Calculated properties

| formula | symmetry | case | theory | V/N [Å³/atom] |
|---|---|---|---|---|
| Fe2Pt2PdNi | #99 | - | GGA-PBEsol | 13.1 |
| CaMgAl4 | F-43m | - | HSE12s | 20.2 |
| Ga2SeS | R3m | +2% biaxial strain in the (0001) plane | DFT-LDA | 22.6 |
| Ge5Si8C | #160 | under biaxial strain of -3% in the (0001) plane | GGA-PBEsol | 18.7 |